First-principles data

With r2SCAN+U, we obtain for NiTi2(PO4)3 (space group R-3c) a volume magnetization μ0M of 0.16 T.
With r²SCAN, we obtain for Mn3Ta2Ti3 (space group No. 71) a volume magnetization μ0M of 0.32 T and a spin polarization at EF of -55 %.
Calculations on In4PtSc5 (space group No. 123) with r²SCAN yield a volume magnetization μ0M of 0.019 T and a spin polarization at EF of 3 %.
With r²SCAN, we obtain for Co4Fe (space group No. 166) a volume magnetization μ0M of 2.20 T and a spin polarization at EF of -64 %. Experimentally, Fe0.2Co0.8 (alloy) has a saturation moment per atom of 1.95 μB.